Q: What does r²SCAN on r²SCAN+rVV10 geometries give for La on the Hf sublattice paired with a missing O atom at the 180° ferroelectric domain wall on (100) in polar orthorhombic (Pca2₁) HfO2 (with the tetragonal pattern reversed and the polar layers in register, charge +1, defect at (0, 0, 0) and (0.25, -0.25, -0.25) of the non-polar parent's cell, 3-fold O site, one defect per 51 Å² of wall, wall moving with oxygen crossing the cation plane) (remark: not checked against measurements)?
A: The barrier for the same area of wall without the defect is 0.090 eV.

Task: estimate the RPBE//rev-vdW-DF2 result for CHCHC(O)CHCCHC adsorbed on the Ni (111) facet (remark: the same calculation in rev-vdW-DF2 missed its lab check).
Answer: formation energy (against CH4(g), H2O(g) and H2(g)) 11.43 eV

Q: What does GGA-PBEsol give for HfO2 + 6.25 at.% Si (cation basis), orthorhombic Pbca, antipolar (polar-phase (111) in-plane lattice, ε_∥ = +2%, this phase in its lowest-energy epitaxial orientation, single quasirandom Hf30Si2O64 supercell) (remark: not checked against measurements; the polar phase is strongly distorted)?
A: The energy relative to the polar Pca21 film is 40.5 meV per formula unit.

Q: What does r²SCAN+rVV10//rev-vdW-DF2 give for solid Zn(C7H9N)2(C2H3OS)2 (C7H9N has SMILES Cc1cncc(C)c1, C2H3OS has SMILES CC(=O)[S-]) (molecular crystal, space group P-1, 2 formula units per primitive cell) (remark: the same calculation in rev-vdW-DF2 missed its lab check on differences between like compounds)?
A: The static sublimation energy (no vibrations) is 194.5 kJ/mol and the sublimation enthalpy at 298 K (estimated as the static energy minus 2RT) is 189.5 kJ/mol.